{"compound": "hexagonal lanthanum oxide", "space_group": "#164", "system": "Sr_La, charge -1", "method": "r2SCAN", "remark": "such values missed their lab check, which had only other elements", "average initial-state La 3d core-level shift (CLS, binding-energy scale) from pristine bulk for 3 atoms in the shell 3.8 Å from the defect center, lower in value of the shell's 2 environments [eV]": -0.15, "mean La 3d BE shift vs. defect-free bulk in the initial-state approximation (3 atoms 3.8 Å from the defect centre, higher-valued of 2 groups at this distance) [eV]": -0.06, "initial-state La 3d core-level binding energy shift relative to the pristine crystal for an atom 3.9 Å from the defect center [eV]": -0.14, "initial-state La 3d core-level binding energy shift relative to the pristine crystal for an atom 5.4 Å from the defect center [eV]": -0.16}